Calculated properties

[HISS] Zn4SSe2Te [C2/m]: density of electronic states g(E) within roughly 0.2 eV on either side of the Fermi level = 0.075 states/eV per atom
[PET-MAD-S 1.6 (machine-learned potential)] In4AlP5 [Imm2]: atomic volume = 25 Å^3/atom
[optB86b-vdW] ZrNiSi [P-62m]: atomic volume = 15 Å^3/atom
[DFT-r2SCAN] scandium indium gallium nitride Sc5InGaN7 [R3m]: theoretical density = 5.341 g/cm3, mean NN distance = 2.230 Å, lattice parameter a = 3.184 Å, c lattice constant = 53.88 Å, average of the 6 shortest interatomic distances from the Ga site = 2.182 Å
[MACE-MPA-0 (machine-learned potential)] Zr-Pd-Li-Ag compound Zr2Pd2LiAg [Amm2]: formation enthalpy = -0.4 eV atom⁻¹
[DFT-PBEsol] BaSnHgO2Cl2 [Cm], on the lattice of SnPbHgO2Cl2: minimum optical phonon frequency ω_min at the Γ point (imaginary modes negative) = 64.74 cm^-1, average ε∞ = 4.856, long-wavelength refractive index n∞ averaged over polarisation directions = 2.204
[PBEsol+D3] lithium barium telluride Li2BaTe2 [I4/mmm]: CBM effective mass = 0.33 m_e
[DFT-PBEsol] calcium lanthanum selenide CaLaSe2 [R-3m]: density of electronic states g(E) within roughly 0.2 eV on either side of the Fermi level = 0.418 states/eV per atom, average Fermi velocity = 5.456 10⁵ m/s, shear modulus (VRH average) = 34.83 GPa, E_Hill = 88.17 GPa, elastic stiffness c11 = 106.9 GPa, elastic stiffness c12 = 32.31 GPa
[r2SCAN+SOC] SrMgAg2Zn2 [P-3m1]: atomic volume = 22 Å^3/atom
[BEEF-vdW] WReS3Te [P3m1], +3.38% shear strain between [0001] and [1-100]: density of electronic states g(E) within roughly 0.2 eV on either side of the Fermi level = 0.385 states/eV per atom, E(ε) − E(0) = 0.354 meV per atom, shear component of the stress tensor = 0.151 GPa
[DFT-r2SCAN] Cd4HgS3Te2 [R3m], +4.5% shear strain between [11-20] and [1-100]: E(ε) − E(0) = 3.179 meV per atom, shear component of the stress tensor = 0.797 GPa
[DFT-HSE06] chalcopyrite CuInSe2 [I-42d], +1.6% uniaxial strain along [110]: calculated electronic band gap = 0.7 eV; vs experiment: unstrained CuInSe2 (chalcopyrite, I-42d): band gap = 1.01 eV (300 K)